ordered Rb$_{0.5}$Li$_{0.5}$F(001) surface (C2/c), film thickness 3.9 Å by PBE => IP 6.05 eV
Cd$_{12}$Se$_{9}$TeS$_{2}$ (Cm) by HSE06@PBE => calculated band-gap energy 1.39 eV